4H-SiC, defect pair of a boron atom occupying a carbon lattice site and a magnesium atom occupying a silicon lattice site (B_C–Mg_Si), on the quasi-cubic site of C and the quasi-cubic site of Si, net spin 1 μB at charge -2 and 0 μB at charge -3 by r2SCAN + one-dimensional multiphonon theory with HSE06 coupling (remark: the pair isn't bound at some charges; one charge would lose its carrier to a band; such values missed their lab check badly, and real capture can be far faster) -> σ_n (direct multiphonon, 300 K, q = -2) 9.5e-22 cm²
amorphous In-Ga-Zn-O (In:Ga:Zn = 10:1:1), O atom (bonded to 3 In; 2.86 Å from the defect) at interstitial H (charge -1; as H on metal; nearest metals Zn at 1.9 Å, Ga at 2.0 Å, In at 2.1 Å, In at 3.1 Å and In at 3.1 Å) by HSE06 on r2SCAN geometries (remark: such values missed their lab check; a learned potential made the glass; usually not the lowest form at this charge) -> nuclear quadrupole coupling constant C_Q of ¹⁷O 5.71 MHz
Si dangling-bond trap with three C back-bonds near the nitridated SiO2/4H-SiC interface on the polar faces, 0.7 Å into the 4H-SiC from interface 1, the Si face, (0001), of 4H-SiC against nitrided SiO2, total charge -1, reaction: Si-H → bare Si + H in a nearby bond by DFT (r2SCAN) (remark: one path at one site in one model; more than one step, with one saddle converged; the same calculation in HSE06 missed its lab check) -> energy of the transition state relative to the neutral passivated site alone and an electron at the conduction edge of 4H-SiC 4.37 eV
Ge(100)-(2×1), with one Cl on each dimer atom, recoil ejection of Cl from the surface, kick 25° from the outward normal at a random open azimuth to the Cl atom, which has 1 Cl-Ge bond to the surface and is outermost, 1.28 nm² cell at 0 K, one trajectory after a recoil of 4.607 eV by r2SCAN molecular dynamics -> local magnetic moment in the atomic spheres of the Cl at 12.36 fs 0.00 Bohr magnetons, local magnetic moment in the atomic spheres of the Cl at 27.53 fs 0.00 Bohr magnetons, local magnetic moment in the atomic spheres of the Cl at 46.31 fs 0.00 Bohr magnetons, local magnetic moment in the atomic spheres of the Cl at 73.13 fs 0.47 Bohr magnetons, local magnetic moment in the atomic spheres of the Cl at 108.07 fs 0.51 Bohr magnetons
clean w-ZnO(10-10), ligand transfer O* + SOBr2 → O-SOBr* + Br*, which hands Br to a top Zn atom (originally bonded to 3 O), 1.34 nm² supercell by ωB97M-V//r2SCAN+rVV10 (remark: not checked against measurements; other bonds change too) -> product energy with respect to the separated reactants -3.33 eV
(101) surface of α-cristobalite SiO2 with 4.9 Q³ silanols per nm², reaction O-H* + SiMe4 → O-SiMe3* + CH4 (first ligand exchange), cell area 1.63 nm² by HSE06-D3(BJ)//r2SCAN+rVV10 (remark: r2SCAN+rVV10 missed its lab check on barriers) -> energy barrier relative to the adsorbed reactants 1.91 eV, saddle-point energy relative to the reactant asymptote 1.42 eV, reverse energy barrier from the product state before desorption 3.23 eV, maximum rise in energy from any state to a later one on the full reaction and desorption profile 1.91 eV
grain boundary diffusion of P in bcc Mo along the Σ3(111)[1-10] symmetric tilt boundary by RPBE (remark: the same calculation in r2SCAN missed its lab check) -> E_m of the P interstitial/interstitialcy along [1-10] 2.11 eV, E_m of the P interstitial/interstitialcy along [11-2] 2.11 eV
BH2OC(CF3)(CHC(CF3)(O))_ad → hfac_ad + BH2_ad at the rhodium (211) surface, hfac: hexafluoroacetylacetonate by harmonic transition-state theory on optB88-vdW//rev-vdW-DF2 (remark: the same calculation in rev-vdW-DF2 missed its lab check on barriers; a lower, chelated state may have been missed) -> lg(k_fwd/s⁻¹) at 200 °C -0.3, lg(k_fwd/s⁻¹) at 300 °C 2.0, lg(k_fwd/s⁻¹) at 400 °C 3.7